Crystal & Space group & Theory & Average volume per atom [Å³/atom] \\
\hline
CsBa$_{2}$LaBr$_{8}$ & Pmmm & r2SCAN+rVV10 & 37.6 \\
YPt$_{2}$Zn & R-3m & DFT (r2SCAN) & 18.9 \\
Tl3Ca2CeS6 & C2/m & r2SCAN+rVV10 & 25.6 \\
La2SnP & Cmcm & r2SCAN+rVV10 & 29.9 \\
Sr4SiP4 & P-43n & r2SCAN+rVV10 & 26.5 \\
CoAlCl$_{6}$ & C2 & r2SCAN+U+rVV10 & 21.1 \\
Rb$_{3}$Cu$_{2}$HgCl$_{9}$ & P-3m1 & r2SCAN+U+rVV10 & 24.4 \\
V$_{3}$PtBe$_{8}$ & P3m1 & DFT (r2SCAN) & 9.7 \\
Li$_{3}$RaP$_{2}$ & C2/m & DFT (r2SCAN) & 20.5 \\
C$_{17}$H$_{13}$F$_{4}$NOS & P-1 & r2SCAN+rVV10 & 9.6 \\
Na$_{3}$AsO$_{3}$S & R3c & DFT (r2SCAN) & 15.8 \\
Zr$_{6}$Rh$_{16}$Si$_{7}$ & Fm-3m & DFT (r2SCAN) & 14.8 \\
K$_{3}$InPu$_{2}$S$_{6}$ & C2/m & r2SCAN+rVV10 & 25.9 \\
Hf$_{3}$Fe$_{2}$Co & P4/mmm & DFT (r2SCAN) & 15.6 \\
MnAlIrO$_{6}$ & P-31c & r2SCAN+U & 9.5 \\
Cs$_{3}$KAg$_{2}$H$_{6}$ & P-3m1 & r2SCAN+rVV10 & 24.3 \\
K3Ga2As2 & Immm & r2SCAN+rVV10 & 29.0 \\
NbPtZn & Immm & DFT (r2SCAN) & 15.3 \\
Tm$_{2}$GeI$_{2}$ & R-3m & r2SCAN+rVV10 & 31.1 \\
Cs$_{2}$PdAuBr$_{6}$ & I4/mmm & r2SCAN+rVV10 & 30.2 \\
TiTa3S6 & P6322 & DFT (r2SCAN) & 18.1 \\
HfCuAl & Imma & DFT (r2SCAN) & 15.8 \\
C$_{10}$H$_{12}$BrNO$_{2}$ & P2$_{1}$ & r2SCAN+rVV10 & 9.6 \\
HfPtAu$_{2}$ & Pmmn & DFT (r2SCAN) & 17.4 \\